| crystal | symmetry | system | functional | remark | result | lab value |
|---|---|---|---|---|---|---|
| BiGeTe3 | R-3 | temperature: 300 | r2SCAN+rVV10 | - | c-axis κ_lat at 300 K from first-principles Boltzmann transport (r²SCAN) 0.77 W/(m·K) | - |
| K2BeGeS4 | C2 | - | r2SCAN | - | V/N 25.2 Å3/atom | - |
| TaNb3C4 | Pm-3m | - | r2SCAN | - | G 218 GPa; Young's modulus (Y) 532 GPa | - |
| KZn12Al | Fm-3c | - | r2SCAN | - | magnetization M 0.00 μB per atom | - |
| macedonite (PTO) | - | - | Boltzmann equation in r2SCAN | - | ratio of coherence conductivity κc to total lattice thermal conductivity κL at 300 K (BTE with the r2SCAN functional) 6.00 %; max-to-min anisotropy ratio of the phonon thermal conductivity at 300 K from r²SCAN BTE calculations 1.81; κ_lat along the lowest-conductivity axis (T = 300 K, BTE, r²SCAN) 3.69 W/(m·K); mean relative phonon linewidth at 300 K (BTE, r2SCAN) 3.50 %; average lattice thermal conductivity at 300 K (r2SCAN) 5.7 W/(m·K) | thermal conductivity = 2 W/(m K) (single crystal) |
| YScH2O2 | I-42d | - | an optimally tuned hybrid with spin-orbit coupling | - | computed bandgap energy 5.63 eV | - |
| Y3AlC3 | Pnma | - | HSE06 | - | computed bandgap energy 0.53 eV | - |
| NbFeRuAl | P4/nmm | - | r2SCAN | - | crystallographic density Dx 8.41 g/cm^3; E_hull (compound itself excluded from the hull) 28 meV per atom; cohesive energy (E_coh) 5.71 eV atom⁻¹ | - |
| YCoC | P4_2/mmc | temperature: 300 | Boltzmann equation in r2SCAN | without scattering by electrons or spins; metallic, and in good metals electrons carry most of the heat; the lattice part leaves out scattering by electrons, so may be too high | r2SCAN BTE lattice thermal conductivity at 300 K, averaged over x, y and z 36.13 W/(m·K); κ_lat along the lowest-conductivity axis (T = 300 K, BTE, r²SCAN) 16.01 W/(m·K); max-to-min anisotropy ratio of the phonon thermal conductivity at 300 K from r²SCAN BTE calculations 2.88 | - |
| ScGaO3 | Pna2_1 | - | PBEsol | - | crystallographic density Dx 4.81 g/cm^3; E_hull (compound itself excluded from the hull) 38 meV per atom | - |
| Ta2WC3 | P6_3/mmc | spin-orbit: if heavy | Eliashberg theory (on r2SCAN's linear response, with PBEsol's spin-orbit correction) | - | superconducting critical temperature Tc from the isotropic Eliashberg equations 4.0 K; superconducting transition temperature from anisotropic Eliashberg theory in r2SCAN, including any correction for spin-orbit coupling 4.4 K; EPC constant λ 0.63; r2SCAN logarithmically averaged phonon energy ħω_log, with the spin-orbit coupling correction if any 21.9 meV; r2SCAN electronic specific heat coefficient γ, including any spin-orbit correction 5.39 mJ/(mol K²); intrinsic London penetration depth from r²SCAN, with any correction for spin-orbit coupling 71 nm | - |
| HfTi3Ir4GeSb3 | P-4m2 | - | r2SCAN | - | computed bandgap energy 0.00 eV | - |